Calculated properties

[DFT-r2SCAN] glassy In₂O₃, O atom (bonded to 4 In at 2.15 to 2.33 Å), sample 5, generated by quenching, no defect introduced (remark: such values missed their lab check; a learned potential made the glass): nuclear quadrupole coupling constant C_Q of ¹⁷O = -2.00 MHz, η (EFG) = 0.78
[DFT-r2SCAN] Al3Ir in P63/mmc, Ir vacancy (remark: not checked against measurements; its lowest form is Al vacancy plus Al on Ir's site; a lower path may exist; may depend on the cell's size; may not be converged with the cell's size; uses lower magnetic states in which it wasn't relaxed; the crystal distorts easily, so it may depend on the cell): migration volume along c = -4.5 Å3, attempt frequency ν* along the c axis (Vineyard) = 730 THz, absolute value of the imaginary vibrational frequency at the transition state for the jump along the c axis = 1.4 THz
[r2SCAN ΔSCF on r2SCAN+rVV10 geometries] pristine (1̄11) facet of m-HfO₂, surface Hf atom (bonded to 6 O and H, and to C of the adsorbate; 1.5 Å below the adsorbate-free surface's top heavy atom) beside intact adsorbed ZrCp(NMe2)3, coverage = 0.76/nm2 (remark: its lab check passed, but had no case like this; less sure for a transition metal in a compound): ΔBE(Hf 4f7/2) vs. the substrate peak = 0.02 eV, Hf 4f7/2 XPS shift due to initial-state effects, measured from the substrate's own peak = 0.02 eV, final-state contribution to the Hf 4f7/2 core-level shift relative to the substrate peak = 0.00 eV
[rev-vdW-DF2] the reaction RhCl3* → RhCl2* + Cl* on Al/Rh-terminated RhAl(110) precovered with 7.9 CH3 per nm², 1.01 nm² cell: r(Rh···Cl) of the scissile bond in the transition structure = 3.05 Å, imaginary frequency of the transition state (magnitude, rigid slab) = 48 1/cm, Q_ads^TS (Bader, net) = -1.60 e, zero-point vibrational energy correction to the forward reaction barrier = -0.02 eV
[DFT-r2SCAN] antiferrodistortive SrTiO₃, Ag on the Ti site, N↑ − N↓ equivalent to 1 μB at q = -2 and 0 μB at q = -3 (remark: depends on the cell's size; may include a distortion of the host itself): mass-weighted displacement ΔQ between charge states -2 and -3 = 4.53 amu^½ Å, largest single-atom relaxation between charge states -2 and -3 = 0.34 Å
[DFT-r2SCAN] a-InGaZnO (In:Ga:Zn = 2:1:2), Zn atom (bonded to 5 O; 2.53 Å from the defect) at interstitial H (charge +1; as a hydroxyl; nearest metals Zn at 2.5 Å, Zn at 2.6 Å, In at 2.8 Å, In at 2.8 Å and In at 3.2 Å) (remark: not checked against measurements; a learned potential made the glass; includes a lasting rearrangement of the glass; without the cell's charged background, about 0.2 eV higher per unit of positive charge; with the core hole its sign may differ): Zn 1s binding energy shift in the initial-state approximation, relative to the Zn mean in the pristine film = -0.35 eV, initial-state chemical shift of the Zn 1s XPS binding energy from the same atom's defect-free value = -0.11 eV
[PBEsol ΔSCF on r2SCAN geometries] α-Al₂O₃, Ge–Ge defect pair (Ge(Al)–Ge(Al)), charge 0, atom: Ge with 6 O at 1.90 to 1.91 Å, part of the defect (remark: such values missed their lab check; less sure, as charge may have moved towards the hole): Ge 2p core-level binding energy shift relative to substitutional Ge on the Al site in charge state +1 = -0.70 eV
[rev-vdW-DF2] Ir(acac)(CO)2 adsorbed on Ir(111) precovered with 5.0 C2H5 per nm², 1.61 nm² cell, acac: acetylacetonate: net QTAIM charge on the adsorbate = -0.35 e, Δφ on adsorption = -0.54 eV, highest harmonic vibrational frequency of the adsorbate = 3113 1/cm